{"formula": "Ge(100)-(2×1), with one SH and one H on each dimer, and every SH on the same side of the row", "case": "etch step (*Ge)2(*GeH)Ge(SH) + HBr(g) → (*Ge)2(*GeH)GeBr + H2S(g) (HBr replacing SH), at the Ge that starts bonded to S at 2.27, Ge at 2.45, Ge at 2.46 and Ge at 2.51 Å, whose 2.27 Å bond breaks, 1.28 nm² cell", "xc": "r2SCAN+rVV10", "μ⊥(TS) − μ⊥(initial surface) per cell, positive toward the vacuum [e Å]": 0.07, "Hirshfeld charge on the reacting Ge atom at the transition state [e]": 0.10, "Hirshfeld charge on the reacting S atom at the transition state [e]": 0.08, "Hirshfeld charge on the reacting Br atom at the transition state [e]": -0.23, "Hirshfeld charge on the reacting H atom at the transition state [e]": 0.06, "change in supercell dipole along the outward surface normal, from the pre-reaction surface to the post-reaction surface free of gaseous products [e Å]": -0.04}
{"formula": "fluorine-passivated Si0.5Ge0.5(100)-2×1 surface with a single F bonded to every dimer atom", "case": "etch step F2(g) → F (on a further Si and a further Ge) + F (on a further Si), with the surface's Si-Ge parted (the first reaction of F2 near the Si-Ge dimer bond of (*GeF)(*Si)2SiF), near the site: one Ge that starts bonded to F at 1.75, Si at 2.40, Si at 2.47 and Ge at 2.44 Å, 1.22 nm² cell", "xc": "r2SCAN+rVV10", "remark": "one random arrangement of the alloy", "μ⊥(TS) − μ⊥(initial surface) per cell, positive toward the vacuum [e Å]": -0.03, "Hirshfeld charge on the reacting Ge atom at the transition state [e]": 0.18, "out-of-plane dipole change per cell with the reaction products still adsorbed (relative to the surface before reaction, positive outwards) [e Å]": 0.01}